Simulation summary

When Ni(i) in rhombohedral bismuth triselenide is calculated with HSE06 (remark: a lower state may be missing; a further charge may be stable; this method missed its lab check), the highest stable charge is 2 e and the lowest stable charge is 0.00 e.